Ca2N/monolayer SnSe was studied in r²SCAN+rVV10 with HSE06 band edges (remark: the sheet didn't stay whole; this method failed a lab check: a barrier's change between two contacts, against spectra), where its electron barrier equals 0.636 eV and its hole barrier equals 0.909 eV.